At the r2SCAN level, the zinc-blende SiGe (110) surface (3.9 Å film with H-terminated surfaces) shows an ionization energy of 5.16 eV.